First-principles data

- GeAsS3 (C2/m), on the lattice of SiAsS3: rev-vdW-DF2 (remark: doubtful) extinction coefficient at 589 nm 0.863
- tellurium dioxide (TeO2) (C2/c): PBEsol mean electron mass 0.47 m_e
- La2Y3LuO9 (P3m1): r2SCAN mean electron mass 1.08 m_e
- In2Ga3P4Sb (R3m): PET-MAD-S 1.6 (machine-learned potential) shear modulus (Hill average) 35.37 GPa, Young's modulus (Hill average) 89.79 GPa, elastic constant C11 115.0 GPa, elastic constant C12 41.05 GPa, elastic constant C13 34.56 GPa, elastic constant C33 133.9 GPa
- Co-Pt-Ni compound Co2Pt3Ni2 (I4mm): r2SCAN volume 12.9 Å³/atom
- C26H12Se8 (P-1): TM (remark: doubtful: it includes the strain energy of another functional's geometry) energy of formation 0.19 eV/atom
- vanadium cobalt germanide (VCo6Ge6) (P6/mmm), lattice fixed to that of HfCo6Ge6: PBEsol net moment 0.10 μB/atom
- C4H10NO5Re (Pca21), P = 0.5 GPa: vdW-DF-cx calculated smallest direct gap 3.811 eV